Computed values

When a Si atom (in H6NSi3; bonded to 2 H and N, and to O of the surface; one of 2 alike) of reacted trisilylamine (split into H6NSi3 (on Mo and O) and 3 × H (on Mo)) on Mo(110) slab with a p(2×1) array of O adatoms in threefold-coordinated hollows (½ monolayer) (surface concentration Γ = 0.89 nm⁻²) is calculated with r2SCAN+rVV10 (remark: other products may be lower), the shortest bond length Si-H is 1.47 Å, the longest bond length Si-H is 1.48 Å, the bond length Si-N is 1.72 Å, the bond length Si-O (to the surface) is 1.69 Å and the height above the adsorbate-free surface's top heavy atom is 1.9 Å.